Relaxed structures from a DFT study of the ligand transfer F* + SiHCl(CH3)2 → Cl* + SiHF(CH3)2, which hands Cl to a top Al atom (originally bonded to 5 F) on α-AlF3(11-20)

They can include metastable forms and reference structures, such as a clean host or a free molecule. Learned potentials proposed many of the starting structures, and made any amorphous part.

A slab (Al32C2ClF96H7Si), relaxed in r2SCAN+rVV10 with the first 20 atoms held:
139
Lattice="11.8504 0 0 4.3882 11.694 0 0 0 27.5" pbc="T T F"
F 0.965 1.328 6.005
F 8.915 1.521 6.021
F 5.028 4.251 6.004
F 12.96 4.435 6.013
F 9.062 7.156 6.022
F 5.164 7.356 6.008
F 13.143 10.1 6.006
F 9.213 10.267 6
F 6.961 2.878 6.901
F 11.018 5.801 6.902
F 15.077 8.724 6.902
F 7.287 11.648 6.902
Al 1.901 1.391 7.354
Al 7.961 1.445 7.357
Al 5.964 4.315 7.354
Al 12.016 4.366 7.356
Al 10.017 7.234 7.358
Al 4.225 7.288 7.354
Al 8.283 10.21 7.353
Al 14.081 10.161 7.354
F 12.883 2.877 7.972
F 5.096 5.802 7.973
F 9.154 8.725 7.973
F 13.211 11.648 7.974
F 6.493 0.761 8.126
F 3.363 2.058 8.145
F 10.555 3.694 8.139
F 7.428 4.997 8.128
F 2.759 6.601 8.115
F 11.483 7.912 8.128
F 6.824 9.539 8.148
F 15.546 10.848 8.127
F 1.323 0.503 8.762
F 8.552 2.332 8.762
F 5.375 3.422 8.757
F 12.6 5.257 8.752
F 9.439 6.35 8.766
F 4.81 8.183 8.754
F 13.49 9.27 8.755
F 8.87 11.102 8.756
F 10.868 1.429 9.244
F 3.062 4.324 9.224
F 7.128 7.272 9.243
F 11.173 10.177 9.232
Al 3.953 2.846 9.671
Al 9.976 2.916 9.673
Al 8.011 5.78 9.665
Al 14.029 5.821 9.653
Al 12.066 8.69 9.661
Al 6.225 8.75 9.679
Al 16.137 11.631 9.667
Al 10.294 11.668 9.662
F 4.938 1.413 10.125
F 8.985 4.343 10.126
F 13.051 7.259 10.116
F 5.249 10.19 10.13
F 3.595 6.436 10.543
F 14.715 11.005 10.549
F 7.322 0.599 10.558
F 2.573 2.222 10.627
F 11.368 3.535 10.605
F 6.598 5.155 10.563
F 10.666 8.068 10.584
F 7.618 9.386 10.608
F 13.408 4.971 11.121
F 5.589 7.905 11.149
F 12.678 9.54 11.143
F 0.533 0.769 11.164
F 9.352 2.075 11.155
F 4.574 3.683 11.158
F 8.628 6.613 11.159
F 9.662 10.834 11.155
F 6.962 2.879 11.582
F 11.004 5.797 11.605
F 15.048 8.707 11.569
F 7.299 11.661 11.679
Al 7.939 1.443 12.037
Al 5.986 4.318 12.044
Al 14.101 10.158 12.024
Al 1.923 1.402 12.111
Al 12.02 4.393 12.083
Al 10.041 7.229 12.07
Al 4.164 7.263 12.056
Al 8.266 10.205 12.088
F 12.89 2.891 12.519
F 5.09 5.791 12.49
F 9.156 8.716 12.499
F 13.223 11.655 12.472
F 6.517 0.859 12.937
F 2.746 6.646 12.915
F 15.542 10.73 12.91
F 10.612 3.806 13.03
F 7.413 4.887 12.955
F 11.463 7.792 12.995
F 6.862 9.631 13.036
F 3.303 1.976 13.11
F 12.627 5.225 13.545
F 4.754 8.101 13.545
F 1.304 0.613 13.636
F 8.501 2.229 13.582
F 5.433 3.525 13.585
F 9.438 6.459 13.611
F 13.538 9.41 13.572
F 8.877 10.963 13.623
F 10.836 1.412 13.744
F 11.204 10.174 13.71
F 7.096 7.25 13.783
F 3.042 4.291 13.946
Al 16.059 11.597 14.344
Al 10.359 11.651 14.345
Al 9.955 2.884 14.376
Al 7.974 5.765 14.372
Al 6.185 8.717 14.388
Al 12.091 8.719 14.353
Al 4.039 2.87 14.456
Al 2.249 5.856 14.484
F 4.976 1.366 14.815
F 8.987 4.338 14.827
F 13.128 7.353 14.833
F 5.217 10.186 14.829
F 3.61 6.357 15.339
F 6.938 0.023 15.677
F 7.053 5.664 15.733
F 11.191 8.697 15.737
F 15.063 11.478 15.651
F 10.766 2.823 15.807
F 6.99 8.703 15.824
F 3.578 2.996 16.032
Cl 13.068 4.896 16.41
H 14.584 8.022 17.085
H 4.541 5.465 17.41
H 12.897 7.974 17.65
C 13.92 7.669 17.875
Si 2.212 5.841 18.094
H 3.914 4.084 18.325
C 3.918 5.17 18.254
H 14.219 8.152 18.81
H 13.162 5.349 19.16
H 4.359 5.579 19.168

A slab (Al32C2ClF96H7Si), relaxed in r2SCAN+rVV10 with the first 20 atoms held:
139
Lattice="11.8504 0 0 4.3882 11.694 0 0 0 27.5" pbc="T T F"
F 0.965 1.328 6.005
F 8.915 1.521 6.021
F 5.028 4.251 6.004
F 12.96 4.435 6.013
F 9.062 7.156 6.022
F 5.164 7.356 6.008
F 13.143 10.1 6.006
F 9.213 10.267 6
F 6.961 2.878 6.901
F 11.018 5.801 6.902
F 15.077 8.724 6.902
F 7.287 11.648 6.902
Al 1.901 1.391 7.354
Al 7.961 1.445 7.357
Al 5.964 4.315 7.354
Al 12.016 4.366 7.356
Al 10.017 7.234 7.358
Al 4.225 7.288 7.354
Al 8.283 10.21 7.353
Al 14.081 10.161 7.354
F 12.88 2.877 7.974
F 5.095 5.801 7.971
F 9.157 8.725 7.974
F 13.214 11.649 7.973
F 6.497 0.768 8.143
F 3.366 2.079 8.127
F 10.548 3.684 8.123
F 7.424 4.981 8.148
F 2.766 6.617 8.14
F 11.484 7.917 8.13
F 6.819 9.526 8.119
F 15.545 10.836 8.127
F 8.871 11.107 8.749
F 1.313 0.5 8.756
F 8.536 2.334 8.764
F 5.383 3.427 8.761
F 12.614 5.255 8.757
F 9.438 6.345 8.766
F 4.812 8.179 8.751
F 13.494 9.273 8.758
F 10.845 1.407 9.229
F 3.079 4.353 9.244
F 7.126 7.25 9.227
F 11.185 10.194 9.239
Al 3.96 2.861 9.668
Al 9.965 2.898 9.66
Al 8.013 5.77 9.675
Al 14.036 5.839 9.673
Al 6.239 8.744 9.657
Al 12.068 8.702 9.663
Al 16.128 11.614 9.66
Al 10.284 11.673 9.677
F 4.922 1.42 10.128
F 8.998 4.336 10.13
F 13.044 7.266 10.123
F 5.257 10.182 10.116
F 11.386 3.526 10.545
F 7.295 0.616 10.596
F 2.538 2.237 10.553
F 6.63 5.15 10.627
F 3.574 6.456 10.613
F 10.659 8.084 10.574
F 7.647 9.363 10.554
F 14.726 10.992 10.582
F 0.501 0.768 11.144
F 5.616 7.894 11.123
F 9.646 10.826 11.147
F 9.34 2.06 11.152
F 4.595 3.693 11.165
F 13.411 4.997 11.154
F 8.634 6.606 11.163
F 12.688 9.535 11.155
F 11.028 5.814 11.584
F 15.059 8.716 11.606
F 7.261 11.637 11.569
F 6.978 2.897 11.668
Al 1.922 1.388 12.026
Al 11.993 4.364 12.026
Al 7.937 1.436 12.078
Al 5.985 4.326 12.11
Al 10.042 7.246 12.053
Al 4.231 7.317 12.089
Al 8.221 10.193 12.068
Al 14.1 10.153 12.063
F 12.889 2.881 12.47
F 5.102 5.815 12.524
F 9.136 8.714 12.495
F 13.211 11.637 12.494
F 3.359 1.962 12.918
F 10.559 3.787 12.908
F 6.796 9.594 12.934
F 6.52 0.864 13.001
F 11.454 7.818 12.985
F 15.521 10.712 12.996
F 7.364 4.901 13.11
F 2.832 6.726 13.052
F 4.838 8.163 13.539
F 8.822 11.036 13.548
F 1.364 0.622 13.574
F 8.547 2.191 13.615
F 5.369 3.528 13.633
F 12.553 5.136 13.574
F 9.487 6.448 13.591
F 13.5 9.387 13.605
F 10.876 1.408 13.666
F 3.06 4.339 13.755
F 11.133 10.163 13.783
F 7.1 7.22 13.957
Al 10.035 2.882 14.322
Al 16.144 11.655 14.342
Al 3.889 2.821 14.35
Al 13.995 5.79 14.373
Al 12.05 8.707 14.386
Al 10.269 11.657 14.376
Al 8.093 5.789 14.462
Al 6.303 8.786 14.5
F 4.894 1.41 14.836
F 9.042 4.286 14.813
F 13.03 7.246 14.811
F 5.283 10.256 14.878
F 7.648 9.291 15.358
F 11.05 2.97 15.618
F 6.811 0.04 15.735
F 10.857 0.018 15.728
F 2.893 2.708 15.657
F 11.261 8.699 15.829
F 2.86 5.691 15.855
F 7.603 5.888 16.029
H 14.753 9.125 16.113
Cl 5.342 7.644 16.414
Si 3.734 8.781 17.287
H 5.22 10.746 17.477
H 14.366 6.739 17.909
C 4.524 10.22 18.127
C 2.893 7.613 18.437
H 15.604 10.93 18.435
H 13.902 8.127 18.908
H 5.062 9.88 19.014
H 3.575 7.285 19.224

A slab (Al32C2ClF96H7Si), relaxed in r2SCAN+rVV10 with the first 20 atoms held:
139
Lattice="11.8504 0 0 4.3882 11.694 0 0 0 27.5" pbc="T T F"
F 0.965 1.328 6.005
F 8.915 1.521 6.021
F 5.028 4.251 6.005
F 12.96 4.435 6.013
F 9.062 7.156 6.022
F 5.164 7.356 6.008
F 13.143 10.1 6.006
F 9.213 10.267 6
F 6.961 2.878 6.901
F 11.018 5.801 6.902
F 15.077 8.724 6.902
F 7.287 11.648 6.902
Al 1.901 1.391 7.354
Al 7.961 1.445 7.357
Al 5.964 4.315 7.354
Al 12.016 4.366 7.356
Al 10.017 7.234 7.358
Al 4.225 7.288 7.354
Al 8.283 10.21 7.353
Al 14.081 10.161 7.354
F 12.883 2.877 7.973
F 5.096 5.802 7.973
F 9.154 8.725 7.973
F 13.211 11.648 7.974
F 6.493 0.762 8.127
F 3.363 2.059 8.144
F 10.554 3.693 8.138
F 7.428 4.996 8.128
F 2.759 6.602 8.114
F 11.484 7.914 8.126
F 6.823 9.538 8.146
F 15.545 10.847 8.13
F 1.321 0.503 8.763
F 8.551 2.332 8.763
F 5.376 3.422 8.757
F 12.6 5.257 8.752
F 9.439 6.349 8.766
F 4.81 8.183 8.754
F 13.491 9.271 8.755
F 8.87 11.102 8.756
F 10.866 1.427 9.246
F 3.063 4.326 9.224
F 7.126 7.27 9.241
F 11.175 10.179 9.231
Al 3.953 2.847 9.67
Al 9.975 2.914 9.673
Al 8.01 5.779 9.664
Al 14.03 5.822 9.653
Al 6.225 8.75 9.678
Al 12.067 8.691 9.661
Al 16.137 11.63 9.67
Al 10.294 11.669 9.662
F 4.937 1.413 10.125
F 8.985 4.343 10.126
F 13.05 7.259 10.115
F 5.251 10.19 10.131
F 3.593 6.44 10.543
F 7.32 0.6 10.561
F 2.572 2.224 10.624
F 11.37 3.533 10.602
F 6.6 5.154 10.565
F 10.663 8.069 10.578
F 7.621 9.385 10.603
F 14.718 11.005 10.558
F 13.409 4.972 11.121
F 5.589 7.905 11.149
F 12.679 9.541 11.144
F 0.534 0.768 11.166
F 9.349 2.076 11.157
F 4.574 3.683 11.158
F 8.627 6.613 11.158
F 9.663 10.835 11.155
F 6.961 2.88 11.588
F 11.003 5.795 11.596
F 15.049 8.71 11.576
F 7.3 11.662 11.675
Al 7.938 1.443 12.041
Al 5.986 4.32 12.046
Al 14.098 10.158 12.033
Al 1.925 1.404 12.108
Al 12.019 4.394 12.078
Al 10.042 7.229 12.064
Al 4.164 7.264 12.058
Al 8.265 10.204 12.084
F 12.889 2.892 12.517
F 5.088 5.791 12.489
F 9.158 8.716 12.496
F 13.22 11.655 12.476
F 6.518 0.859 12.947
F 2.744 6.647 12.914
F 15.533 10.732 12.929
F 10.61 3.807 13.022
F 7.41 4.889 12.962
F 11.471 7.789 12.98
F 6.859 9.629 13.026
F 3.305 1.977 13.107
F 12.621 5.228 13.542
F 4.756 8.099 13.548
F 1.31 0.615 13.635
F 8.502 2.229 13.586
F 5.431 3.528 13.587
F 9.443 6.461 13.606
F 13.53 9.407 13.577
F 8.873 10.96 13.621
F 10.838 1.412 13.743
F 11.204 10.174 13.713
F 7.095 7.25 13.78
F 3.03 4.284 13.941
Al 10.351 11.645 14.348
Al 9.958 2.888 14.371
Al 7.981 5.773 14.373
Al 6.189 8.72 14.384
Al 12.079 8.707 14.351
Al 16.071 11.605 14.352
Al 4.037 2.873 14.455
Al 2.245 5.856 14.479
F 4.967 1.364 14.814
F 8.988 4.34 14.824
F 13.127 7.351 14.84
F 5.219 10.184 14.825
F 3.612 6.339 15.334
F 6.908 0.002 15.696
F 7.08 5.686 15.749
F 11.133 8.651 15.702
F 15.121 11.53 15.695
F 10.777 2.841 15.799
F 7.016 8.721 15.809
F 3.6 3.019 16.038
Cl 13.076 4.898 16.416
H 4.562 5.38 17.373
H 14.102 7.335 17.578
Si 2.256 5.928 18.022
C 3.932 5.201 18.243
H 3.875 4.127 18.421
H 4.4 5.674 19.112
H 11.965 6.052 19.236
C 12.956 5.648 19.444
H 12.859 4.585 19.671
H 13.347 6.149 20.333

A slab (Al32C2ClF96H7Si), relaxed in r2SCAN+rVV10 with the first 20 atoms held:
139
Lattice="11.8504 0 0 4.3882 11.694 0 0 0 27.5" pbc="T T F"
F 0.965 1.328 6.005
F 8.915 1.521 6.021
F 5.028 4.251 6.004
F 12.96 4.435 6.013
F 9.062 7.156 6.022
F 5.164 7.356 6.008
F 13.143 10.1 6.006
F 9.213 10.267 6
F 6.961 2.878 6.901
F 11.018 5.801 6.902
F 15.077 8.724 6.902
F 7.287 11.648 6.902
Al 1.901 1.391 7.354
Al 7.961 1.445 7.357
Al 5.964 4.315 7.354
Al 12.016 4.366 7.356
Al 10.017 7.234 7.358
Al 4.225 7.288 7.354
Al 8.283 10.21 7.353
Al 14.081 10.161 7.354
F 12.882 2.877 7.973
F 5.093 5.801 7.971
F 9.152 8.725 7.974
F 13.211 11.649 7.974
F 6.496 0.772 8.141
F 3.367 2.071 8.125
F 10.553 3.688 8.142
F 7.423 4.989 8.149
F 2.759 6.607 8.123
F 11.485 7.917 8.116
F 6.821 9.532 8.132
F 15.543 10.84 8.128
F 13.489 9.266 8.745
F 1.309 0.501 8.756
F 8.539 2.331 8.768
F 5.376 3.424 8.756
F 12.6 5.254 8.76
F 9.439 6.343 8.761
F 4.812 8.176 8.759
F 8.867 11.104 8.757
F 10.847 1.416 9.242
F 3.063 4.34 9.23
F 7.126 7.261 9.243
F 11.171 10.191 9.22
Al 3.952 2.854 9.661
Al 9.963 2.903 9.676
Al 8.021 5.779 9.684
Al 14.026 5.831 9.66
Al 6.237 8.75 9.665
Al 12.062 8.698 9.651
Al 16.122 11.617 9.664
Al 10.291 11.675 9.668
F 4.924 1.417 10.124
F 8.992 4.338 10.138
F 13.05 7.266 10.115
F 5.258 10.186 10.121
F 7.293 0.603 10.61
F 2.541 2.223 10.561
F 11.37 3.521 10.59
F 6.616 5.147 10.597
F 3.59 6.447 10.564
F 10.662 8.074 10.56
F 7.64 9.371 10.583
F 14.718 11.001 10.577
F 0.508 0.764 11.149
F 13.414 4.987 11.149
F 12.68 9.561 11.106
F 9.331 2.067 11.17
F 4.576 3.691 11.152
F 8.66 6.623 11.158
F 5.622 7.913 11.155
F 9.668 10.844 11.16
F 11.039 5.802 11.609
F 15.098 8.731 11.555
F 7.281 11.637 11.601
F 6.945 2.864 11.652
Al 1.921 1.385 12.042
Al 4.2 7.296 12.044
Al 14.079 10.132 12.049
Al 7.932 1.429 12.091
Al 5.976 4.318 12.077
Al 12.007 4.369 12.061
Al 10.083 7.257 12.081
Al 8.265 10.205 12.063
F 12.896 2.876 12.488
F 5.085 5.81 12.494
F 9.17 8.738 12.499
F 13.212 11.637 12.506
F 3.351 1.966 12.942
F 2.762 6.741 12.948
F 11.51 7.854 12.944
F 10.602 3.791 13.004
F 7.393 4.891 12.998
F 6.856 9.635 13.007
F 15.499 10.723 12.976
F 6.542 0.867 13.075
F 13.493 9.279 13.491
F 1.342 0.593 13.573
F 8.534 2.217 13.626
F 5.375 3.547 13.612
F 12.596 5.14 13.599
F 9.471 6.438 13.572
F 4.778 8.072 13.59
F 8.831 11.003 13.602
F 3.075 4.363 13.725
F 10.88 1.43 13.768
F 7.147 7.283 13.778
F 11.224 10.241 13.886
Al 16.113 11.625 14.348
Al 3.892 2.867 14.354
Al 9.985 2.905 14.39
Al 8.021 5.795 14.377
Al 2.2 5.85 14.352
Al 6.228 8.731 14.386
Al 10.251 11.657 14.435
Al 12.029 8.698 14.481
F 4.904 1.462 14.827
F 9.018 4.357 14.832
F 5.251 10.198 14.818
F 13.027 7.214 14.887
F 10.692 8.243 15.38
F 3.226 5.954 15.647
F 7.089 5.703 15.731
F 15.198 11.559 15.726
F 10.769 2.844 15.836
F 6.984 8.714 15.845
F 12.887 9.61 15.864
Cl 2.584 2.737 16.01
F 10.828 11.57 15.977
H 3.205 7.852 16.983
H 3.85 9.509 17.125
C 14.989 8.791 17.535
Si 13.285 9.481 17.517
H 9.404 0.164 17.748
H 12.267 8.519 17.987
H 12.073 11.537 18.06
C 13.087 11.168 18.211
H 3.434 8.581 18.567
H 13.289 11.142 19.285

A slab (Al32C2ClF96H7Si), relaxed in r2SCAN+rVV10 with the first 20 atoms held:
139
Lattice="11.8504 0 0 4.3882 11.694 0 0 0 27.5" pbc="T T F"
F 0.965 1.328 6.005
F 8.915 1.521 6.021
F 5.028 4.251 6.004
F 12.96 4.435 6.013
F 9.062 7.156 6.022
F 5.164 7.356 6.008
F 13.143 10.1 6.006
F 9.213 10.267 6
F 6.961 2.878 6.901
F 11.018 5.801 6.902
F 15.077 8.724 6.902
F 7.287 11.648 6.902
Al 1.901 1.391 7.354
Al 7.961 1.445 7.357
Al 5.964 4.315 7.354
Al 12.016 4.366 7.356
Al 10.017 7.234 7.358
Al 4.225 7.288 7.354
Al 8.283 10.21 7.353
Al 14.081 10.161 7.354
F 12.882 2.877 7.973
F 5.094 5.801 7.971
F 9.152 8.725 7.974
F 13.21 11.648 7.974
F 6.496 0.774 8.142
F 3.366 2.071 8.127
F 10.554 3.688 8.143
F 7.423 4.987 8.149
F 2.76 6.608 8.125
F 11.485 7.918 8.113
F 6.819 9.53 8.128
F 15.543 10.839 8.129
F 13.49 9.265 8.744
F 1.309 0.501 8.756
F 8.539 2.331 8.769
F 5.375 3.424 8.756
F 12.601 5.253 8.761
F 9.437 6.342 8.761
F 4.81 8.176 8.76
F 8.868 11.105 8.756
F 10.847 1.414 9.242
F 3.064 4.341 9.233
F 7.123 7.258 9.241
F 11.172 10.192 9.218
Al 12.062 8.699 9.649
Al 3.951 2.854 9.663
Al 9.963 2.902 9.678
Al 8.019 5.777 9.683
Al 14.027 5.831 9.662
Al 6.236 8.748 9.663
Al 16.124 11.617 9.665
Al 10.293 11.677 9.667
F 4.924 1.418 10.124
F 8.993 4.338 10.139
F 13.048 7.266 10.115
F 5.26 10.186 10.121
F 7.292 0.603 10.615
F 2.54 2.226 10.565
F 11.373 3.519 10.59
F 6.618 5.143 10.601
F 3.587 6.447 10.571
F 10.658 8.074 10.552
F 7.644 9.372 10.572
F 14.721 11 10.578
F 0.508 0.765 11.15
F 12.681 9.562 11.103
F 9.33 2.067 11.171
F 4.577 3.69 11.155
F 13.415 4.988 11.152
F 8.656 6.622 11.156
F 5.623 7.911 11.154
F 9.67 10.844 11.158
F 11.036 5.8 11.602
F 15.099 8.728 11.558
F 7.283 11.642 11.593
F 6.946 2.863 11.66
Al 1.919 1.385 12.046
Al 4.203 7.297 12.05
Al 14.081 10.132 12.048
Al 7.933 1.428 12.096
Al 5.976 4.316 12.082
Al 12.008 4.37 12.062
Al 10.081 7.257 12.072
Al 8.262 10.206 12.052
F 12.896 2.876 12.493
F 5.085 5.808 12.496
F 9.166 8.738 12.493
F 13.215 11.636 12.507
F 3.349 1.967 12.95
F 11.511 7.852 12.927
F 10.601 3.789 12.999
F 7.39 4.889 13.01
F 2.771 6.743 12.965
F 6.846 9.636 12.981
F 15.501 10.718 12.977
F 6.546 0.866 13.087
F 13.489 9.277 13.485
F 1.34 0.586 13.574
F 8.539 2.215 13.631
F 5.371 3.545 13.617
F 12.596 5.143 13.599
F 9.476 6.436 13.565
F 4.791 8.072 13.593
F 8.816 11.006 13.594
F 10.881 1.424 13.774
F 3.078 4.37 13.754
F 7.148 7.278 13.773
F 11.209 10.238 13.857
Al 3.891 2.863 14.364
Al 9.993 2.906 14.39
Al 8.032 5.798 14.379
Al 14.043 5.858 14.367
Al 6.248 8.741 14.375
Al 10.236 11.644 14.433
Al 16.112 11.616 14.354
Al 12.017 8.701 14.461
F 4.913 1.459 14.832
F 9.021 4.355 14.832
F 5.256 10.19 14.824
F 13.01 7.224 14.883
F 10.675 8.237 15.353
F 3.177 5.959 15.692
F 15.187 11.538 15.724
F 10.805 2.869 15.82
F 7.128 5.736 15.755
F 7.074 8.77 15.798
F 12.847 9.641 15.83
Cl 2.587 2.713 16.02
F 10.769 11.495 15.988
H 3.622 9.46 17.285
H 14.633 7.899 17.423
Si 13.06 9.785 17.514
H 13.115 11.242 17.719
C 14.665 8.928 17.791
H 10.667 9.466 17.919
H 11.525 7.926 17.987
C 11.584 8.982 18.256
H 14.902 8.893 18.857
H 11.634 9.055 19.346

A slab (Al32ClF95), relaxed in r2SCAN+rVV10 with the first 20 atoms held:
128
Lattice="11.8504 0 0 4.3882 11.694 0 0 0 27.5" pbc="T T F"
F 0.965 1.328 6.005
F 8.915 1.521 6.021
F 5.028 4.251 6.004
F 12.96 4.435 6.013
F 9.062 7.156 6.022
F 5.164 7.356 6.008
F 13.143 10.1 6.006
F 9.213 10.267 6
F 6.961 2.878 6.901
F 11.018 5.801 6.902
F 15.077 8.724 6.902
F 7.287 11.648 6.902
Al 1.901 1.391 7.354
Al 7.961 1.445 7.357
Al 5.964 4.315 7.354
Al 12.016 4.366 7.356
Al 10.017 7.234 7.358
Al 4.225 7.288 7.354
Al 8.283 10.21 7.353
Al 14.081 10.161 7.354
F 12.882 2.877 7.973
F 5.094 5.801 7.972
F 9.154 8.725 7.973
F 13.212 11.648 7.974
F 6.495 0.763 8.128
F 3.367 2.07 8.124
F 10.551 3.69 8.134
F 7.426 4.991 8.134
F 2.76 6.609 8.126
F 11.482 7.913 8.134
F 6.82 9.533 8.13
F 15.545 10.84 8.128
F 1.314 0.5 8.755
F 8.542 2.333 8.763
F 5.374 3.424 8.755
F 12.601 5.256 8.759
F 9.435 6.347 8.765
F 4.813 8.179 8.757
F 13.492 9.271 8.757
F 8.875 11.101 8.754
F 10.854 1.419 9.234
F 3.063 4.339 9.232
F 7.124 7.263 9.238
F 11.183 10.184 9.238
Al 3.949 2.85 9.661
Al 9.969 2.907 9.668
Al 8.008 5.773 9.671
Al 14.028 5.828 9.663
Al 12.069 8.696 9.668
Al 6.237 8.752 9.665
Al 16.127 11.622 9.663
Al 10.298 11.676 9.664
F 4.929 1.416 10.119
F 8.988 4.34 10.129
F 13.051 7.263 10.123
F 5.257 10.187 10.121
F 7.316 0.607 10.572
F 2.541 2.222 10.565
F 11.373 3.533 10.582
F 6.601 5.149 10.579
F 3.588 6.455 10.564
F 10.668 8.071 10.586
F 7.645 9.375 10.575
F 14.72 11.001 10.573
F 0.511 0.765 11.147
F 4.569 3.687 11.149
F 9.347 2.069 11.156
F 13.406 4.991 11.151
F 8.634 6.61 11.159
F 5.616 7.915 11.152
F 12.694 9.533 11.155
F 9.673 10.84 11.152
F 6.956 2.878 11.603
F 11.023 5.803 11.621
F 15.083 8.732 11.596
F 7.286 11.644 11.596
Al 1.921 1.385 12.053
Al 7.938 1.446 12.06
Al 5.971 4.308 12.064
Al 12.003 4.366 12.069
Al 10.039 7.236 12.072
Al 4.205 7.292 12.054
Al 8.267 10.214 12.062
Al 14.102 10.163 12.06
F 12.891 2.876 12.489
F 5.086 5.8 12.49
F 9.153 8.727 12.495
F 13.21 11.649 12.492
F 2.768 6.723 12.943
F 6.509 0.872 12.961
F 3.355 1.958 12.95
F 10.584 3.795 12.987
F 7.396 4.879 12.972
F 11.454 7.81 12.997
F 6.846 9.638 12.974
F 15.521 10.739 12.973
F 1.339 0.595 13.581
F 8.521 2.225 13.597
F 5.385 3.521 13.598
F 12.597 5.144 13.602
F 9.444 6.459 13.606
F 4.78 8.073 13.591
F 13.522 9.379 13.597
F 8.851 11.002 13.597
F 3.082 4.346 13.736
F 7.109 7.256 13.746
F 10.862 1.423 13.764
F 11.178 10.183 13.759
Al 3.909 2.844 14.37
Al 9.98 2.902 14.382
Al 2.214 5.837 14.36
Al 7.978 5.773 14.372
Al 6.244 8.742 14.369
Al 12.068 8.707 14.385
Al 16.118 11.627 14.376
Al 10.322 11.678 14.366
F 4.925 1.421 14.828
F 8.984 4.346 14.825
F 13.052 7.255 14.828
F 5.26 10.185 14.824
F 6.897 0.083 15.693
F 7.037 5.703 15.717
F 3.226 5.963 15.652
F 7.172 8.783 15.726
F 15.188 11.562 15.73
F 10.881 2.952 15.755
F 11.194 8.695 15.775
Cl 2.621 2.718 16.029
